1. tetragonal ordered Mg0.5Zn0.5O (#115), -0.5% biaxial strain parallel to (001): rigid-ion Morse (force field) lowest q = 0 optical phonon frequency ν_opt (minus sign if imaginary) 194.7 1/cm
2. PbSnTe2 (R-3m): MS2 lowest q = 0 optical phonon frequency ν_opt (minus sign if imaginary) 37.81 1/cm
3. monoclinic Nb2S5 (#12): PBE lowest q = 0 optical phonon frequency ν_opt (minus sign if imaginary) -110.8 1/cm
4. cinnabar-type mercury(II) telluride: PBEsol lowest q = 0 optical phonon frequency ν_opt (minus sign if imaginary) 22.01 1/cm